1. AlNi2Hf2 [P4/mbm, #127]: MACE-MPA-0 (machine-learned potential) second-order elastic constant C44 74.25 GPa, highest Gamma-point phonon wavenumber of the calculated cell 248.6 1/cm